1. bixbyite In2O3 in Ia-3, Ge on In's site next to Zn on In's site, charge +1, spin 1/2, on the In site with 6 O at a mean 2.18 Å and the In site with 6 O at a mean 2.19 Å, about C1 symmetry, nucleus: Zn with 5 O at 2.04 to 2.19 Å, part of the defect, 2.19 Å from the atom with the most spin: DD-PBE0 on HSE06 geometries (remark: a lower, rearranged state exists) quadrupole coupling constant of ⁶⁷Zn -14.7 MHz, spin-up minus spin-down electron count in the atom's Voronoi cell 0.007 electrons
2. wurtzite ZnO in P63mc, Ag on Zn's site next to Li on Zn's site, charge -1, spin 1/2, about Cs symmetry, nucleus: Zn with 4 O at 1.92 to 1.98 Å, 3.21 Å from the atom with the most spin, mean of 2 alike: PBEsol on HSE06 geometries quadrupole coupling constant of ⁶⁷Zn -7.25 MHz, spin-up minus spin-down electron count in the atom's Voronoi cell 0.004 electrons